| Formula | Space group | Case | Functional | Work function Φ [eV] |
|---|---|---|---|---|
| monoclinic MoReS4 | Cm | ultrathin sheet, 1 layer | WC | 4.5 |
| CsCl-type HfRu(110) | - | 9.1 Å film | DFT-PBEsol | 4.5 |
| rhombohedral FeBiSbTe4 | R3m | ultrathin sheet, 1 layer | optB88-vdW | 4.5 |
| rhombohedral CoNiGeSi3(11-20) | R3m | 3.8 Å film | DFT-PBEsol | 4.7 |